Simulation summary

Formula & Symmetry & System & Method & Remark & Result \\
\hline
Ga$_{2}$AlWHf$_{2}$ & C2/m & - & DFT (r2SCAN) & - & average distance from Al to its 6 nearest neighbors 2.622 Å; average distance from Ga to its 6 nearest neighbors 2.624 Å \\
V$_{2}$TiC & Cmcm & - & DFT-PBEsol & - & V/N 11 Å³ per atom \\
Ru$_{5}$La$_{2}$Si$_{4}$ & Fmmm & gold-on-ruthenium substitution ($\mathrm{Au_{Ru}}$) (site 2 of 3), Au doping level: 5% & DFT (r2SCAN) & - & lattice parameter along the a axis 5.918 Å; b lattice parameter 10.31 Å; c lattice constant 12.71 Å; ⟨d⟩ from the doped site to its 4 NNs 2.568 Å; atomic volume change ΔΩ/Ω$_{0}$ 0.211 % \\
TiHf$_{3}$S$_{8}$ & R$\bar{3}$m & 2D sheet, 1 monolayer & rVV10 & - & heat of formation -1.5 eV/atom \\
WPt3 & P63/mmc & Nb substituting for W, 1 in 6 & r2SCAN+SOC & doubtful: it includes the strain energy of another functional's geometry & energy of substitution -2.0 eV \\
Bi$_{2}$GaY$_{6}$ & P31m & lanthanum-on-yttrium substitution ($\mathrm{La_{Y}}$) (11-fold site), 1 out of 18 & hybrid DFT (HSE06) & - & average DOS within approximately ±0.4 eV of the Fermi level 0.938 states/eV per atom \\
Ru2GeSn & P4/mmm & neutral Sn-on-Ge antisite, 32-atom cell & DFT (r2SCAN) & - & average DOS within approximately ±0.4 eV of the Fermi level 0.280 states/eV per atom \\
Sn$_{2}$Mg$_{25}$Te$_{27}$ & R3m & large pair separation & MACE-MPA-0+D3(BJ) (machine-learned potential) & - & E$_{int}$ of the pair (< 0 for attraction) -0.215 eV \\
Cu$_{3}$SbSe$_{4}$ & P$\bar{4}$3m & bismuth-on-selenium substitution ($\mathrm{Bi_{Se}}$), 1 out of 16 & vdW-DF-cx & - & average DOS within approximately ±0.4 eV of the Fermi level 0.442 states/eV per atom \\
NbVP & P31m & - & r2SCAN-L & - & average DOS within approximately ±0.4 eV of the Fermi level 0.658 states/eV per atom \\
InPt$_{2}$La$_{2}$ & P4/mbm & - & DFT (LDA) & - & average DOS within approximately ±0.4 eV of the Fermi level 0.613 states/eV per atom \\
Ge$_{2}$STe & P2$_{1}$/m & (100)-oriented surface, 17.3 Å thick & DFT (r2SCAN) & - & ionization potential (IP) 4.7 eV \\